Calculated properties

* As4S4TeSe (Imm2): r2SCAN+D3(BJ) (remark: doubtful: the cell and its end members may not have kept one structure) mixing energy relative to As₂S₂Te and As₂S₂Se in the I41md structure 2.361 meV atom⁻¹